orthorhombic Ag (space group #63) / r2SCAN / density: 10.25 g/cm^3 / formation energy with respect to competing phases: 32 meV per atom / cohesive energy per atom: 2.84 eV atom⁻¹ / DOS at EF: 0.27 per eV per atom [expt.: Ag (cubic close-packed, Fm-3m): density 10.5 g/cm³; Ag (fcc, Fm-3m): cohesive energy 284.6 kJ/mol]
Mg7Si8O22(O2) (space group C2/m) / r²SCAN, of the electrons alone, at long wavelengths / linear birefringence: 0.022 / refractive index n: 1.589
delta-AlO(OH) (space group #31) / r2SCAN / hydrostatic charge constant (dh): 7.0 pC/N / minimum principal strain per unit electric field along the polar axis: -2.1 pC/N / largest shear piezoelectric strain constant: 6.6 pC/N / maximum thickness-shear mode (TSM) coupling k²: 7.4 %
MgMnSi (space group Pnma) / r2SCAN / maximum local magnetic moment: 3.41 Bohr magnetons / magnetisation μ0M: 0.00 T / modulus of the electron spin polarization P(EF): 0.00 % / energy of the lowest non-ferromagnetic order relative to the ferromagnetic state: -120 meV per magnetic atom
SnAsTe3 (space group P21/m) / r2SCAN / bulk elastic modulus: 25 GPa
hexagonal K6O (space group #176) / r2SCAN / density: 1.05 g/cm^3 / formation energy with respect to competing phases: -4 meV per atom / cohesive energy per atom: 1.64 eV atom⁻¹ / DOS at EF: 0.49 per eV per atom
trigonal LaSbSiO6 (space group #149) / HSE06 / calculated minimum vertical gap between the valence and conduction bands: 5.97 eV
HfTiB4 (space group P6/mmm), (0001) surface / r2SCAN / E_surf: 4.13 J/m²
hexagonal LiAlSn3O8 (space group #186) / HSE06 / calculated band gap: 4.09 eV
monoclinic Cu2ZnGeTeS3 (space group #8) / derived from AMSET without the carriers' screening of phonons (r²SCAN's bands fitted to HSE06's, with spin-orbit coupling), and from the phonons' Boltzmann equation (r²SCAN) / dimensionless figure of merit at 600 K, optimized over hole concentration, with the phonon thermal conductivity scaled from 300 K: 0.36
monoclinic YScTe2Se2 (space group #15), temperature: 600, bands: hse06, carriers: electrons, doping: 19 / phonons at Γ and the response to a field (r²SCAN) / AMSET input static dielectric constant ε0: 22.4 / effective polar phonon frequency in energy units: 22 meV
trigonal NaLi2Ga9Sn3P12 (space group #156), (11-21)-oriented surface / r²SCAN+rVV10 (remark: may be polar) / E_surf: 1.07 J/m²